Calculations on interstitial O at the asymmetric 52.2° grain boundary (3 -4 0)/(2 -11 10) (Σ75) in CsCl-type NiAl (site ranked 2 of 141 from the most stable by a learned potential, 0.81 solute atoms per nm²) with RPBE (remark: not checked against measurements; counted from an added atom in the bulk, though it's lower there on a host's site; may depend on the cell's size) yield a segregation energy from an interstitial site in bulk NiAl (negative if bound) of -1.69 eV.